Computed values

At the RPBE level, migration of the Sn_Pt–V_Pt pair in fcc Pt (path: the lowest for long-range travel) (remark: the same calculation in PBEsol missed its lab check) shows a lowest eigenvalue of the saddle-point elastic dipole tensor relative to the orientation-averaged ground state (positive for lattice expansion) of -0.7 eV, a middle principal value of the elastic dipole difference between the transition state and the orientational average of the ground state, positive for expansion of 3.2 eV and a ΔP_max, largest principal elastic dipole of the transition state after subtracting the orientation-averaged ground-state dipole (positive for dilatation of the crystal) of 9.9 eV.
At the DFT (r2SCAN) level, migration of the Hf_Sn–V_Sn pair in cassiterite (SnO₂) (path: the lowest for long-range travel along one line, charge -4) (remark: depends on the cell's size; not checked against measurements) shows a lowest eigenvalue of the saddle-point elastic dipole tensor relative to the orientation-averaged ground state (positive for lattice expansion) of -10.9 eV, a middle principal value of the elastic dipole difference between the transition state and the orientational average of the ground state, positive for expansion of -3.9 eV and a ΔP_max, largest principal elastic dipole of the transition state after subtracting the orientation-averaged ground-state dipole (positive for dilatation of the crystal) of 15.7 eV.
At the DFT (r2SCAN) level, interstitial Al diffusion in c-BN (path: the lowest for long-range travel, charge +3) (remark: not checked against measurements) shows a lowest eigenvalue of the saddle-point elastic dipole tensor relative to the orientation-averaged ground state (positive for lattice expansion) of -20.7 eV, a middle principal value of the elastic dipole difference between the transition state and the orientational average of the ground state, positive for expansion of 15.6 eV and a ΔP_max, largest principal elastic dipole of the transition state after subtracting the orientation-averaged ground-state dipole (positive for dilatation of the crystal) of 15.6 eV.
At the DFT (PBEsol) level, interstitial He diffusion in rutile GeO₂ (P4₂/mnm, #136) (path: the lowest for long-range travel along one line, charge 0) (remark: not checked against measurements) shows a lowest eigenvalue of the saddle-point elastic dipole tensor relative to the orientation-averaged ground state (positive for lattice expansion) of -0.1 eV, a middle principal value of the elastic dipole difference between the transition state and the orientational average of the ground state, positive for expansion of 0.9 eV and a ΔP_max, largest principal elastic dipole of the transition state after subtracting the orientation-averaged ground-state dipole (positive for dilatation of the crystal) of 0.9 eV.
At the DFT (r2SCAN) level, migration of the S_O–V_O pair in monoclinic Ga₂O₃ (path: the lowest for long-range travel along one line, charge 0) (remark: a rival form or path lies close; a doubtful electronic state; not checked against measurements) shows a lowest eigenvalue of the saddle-point elastic dipole tensor relative to the orientation-averaged ground state (positive for lattice expansion) of 0.4 eV, a middle principal value of the elastic dipole difference between the transition state and the orientational average of the ground state, positive for expansion of 5.5 eV and a ΔP_max, largest principal elastic dipole of the transition state after subtracting the orientation-averaged ground-state dipole (positive for dilatation of the crystal) of 14.3 eV.
At the DFT (PBEsol) level, interstitial B diffusion in zinc-blende ZnS (path: the lowest for long-range travel, charge -1) (remark: a rival form or path lies close; not checked against measurements) shows a lowest eigenvalue of the saddle-point elastic dipole tensor relative to the orientation-averaged ground state (positive for lattice expansion) of -6.6 eV, a middle principal value of the elastic dipole difference between the transition state and the orientational average of the ground state, positive for expansion of -1.3 eV and a ΔP_max, largest principal elastic dipole of the transition state after subtracting the orientation-averaged ground-state dipole (positive for dilatation of the crystal) of 6.9 eV.
At the DFT (r2SCAN) level, migration of the Hf_Sc–V_Sc pair in cubic Sc₂O₃ (Ia3̄, #206) (path: the lowest for long-range travel, charge -2) (remark: not checked against measurements) shows a lowest eigenvalue of the saddle-point elastic dipole tensor relative to the orientation-averaged ground state (positive for lattice expansion) of -16.4 eV, a middle principal value of the elastic dipole difference between the transition state and the orientational average of the ground state, positive for expansion of -0.2 eV and a ΔP_max, largest principal elastic dipole of the transition state after subtracting the orientation-averaged ground-state dipole (positive for dilatation of the crystal) of 5.4 eV.
At the hybrid DFT (HSE06) level, Ni migration by the vacancy mechanism in CaF2 (Fm-3m) (path: the lowest for long-range travel, on Ca's site, paired with a vacancy of Ca, charge -2) (remark: a rival form or path lies close; the supercell may bias an open shell's anisotropy; not checked against measurements) shows a lowest eigenvalue of the saddle-point elastic dipole tensor relative to the orientation-averaged ground state (positive for lattice expansion) of -1.8 eV, a middle principal value of the elastic dipole difference between the transition state and the orientational average of the ground state, positive for expansion of 7.5 eV and a ΔP_max, largest principal elastic dipole of the transition state after subtracting the orientation-averaged ground-state dipole (positive for dilatation of the crystal) of 14.2 eV.
At the hybrid DFT (HSE06) level, interstitial Na diffusion in wurtzite BeO (P6₃mc, #186) (path: the lowest for long-range travel within one plane, charge +1) (remark: not checked against measurements) shows a lowest eigenvalue of the saddle-point elastic dipole tensor relative to the orientation-averaged ground state (positive for lattice expansion) of -3.5 eV, a middle principal value of the elastic dipole difference between the transition state and the orientational average of the ground state, positive for expansion of -3.5 eV and a ΔP_max, largest principal elastic dipole of the transition state after subtracting the orientation-averaged ground-state dipole (positive for dilatation of the crystal) of 7.7 eV.
At the DD-r²SCAN level, F migration by the vacancy mechanism in monoclinic ZrO2 (P21/c) (path: the lowest for long-range travel within one plane, on O's site, paired with a vacancy of O, charge +1) (remark: a rival form or path lies close; not checked against measurements) shows a lowest eigenvalue of the saddle-point elastic dipole tensor relative to the orientation-averaged ground state (positive for lattice expansion) of -6.9 eV, a middle principal value of the elastic dipole difference between the transition state and the orientational average of the ground state, positive for expansion of -0.7 eV and a ΔP_max, largest principal elastic dipole of the transition state after subtracting the orientation-averaged ground-state dipole (positive for dilatation of the crystal) of 4.6 eV.
According to DFT (PBEsol), interstitial vanadium diffusion in 3C-SiC (F4̄3m, #216) (path: the lowest for long-range travel, charge +2) (remark: a change of spin could lower the barrier; a rival form or path lies close; not checked against measurements) has a lowest eigenvalue of the saddle-point elastic dipole tensor relative to the orientation-averaged ground state (positive for lattice expansion) of -12.3 eV, a middle principal value of the elastic dipole difference between the transition state and the orientational average of the ground state, positive for expansion of 3.3 eV and a ΔP_max, largest principal elastic dipole of the transition state after subtracting the orientation-averaged ground-state dipole (positive for dilatation of the crystal) of 18.0 eV.
At the DFT (r2SCAN) level, migration of the Ti_Al–V_Al pair in B3 AlAs (path: the lowest for long-range travel, charge -2) (remark: not checked against measurements) shows a lowest eigenvalue of the saddle-point elastic dipole tensor relative to the orientation-averaged ground state (positive for lattice expansion) of -5.5 eV, a middle principal value of the elastic dipole difference between the transition state and the orientational average of the ground state, positive for expansion of -2.4 eV and a ΔP_max, largest principal elastic dipole of the transition state after subtracting the orientation-averaged ground-state dipole (positive for dilatation of the crystal) of 3.2 eV.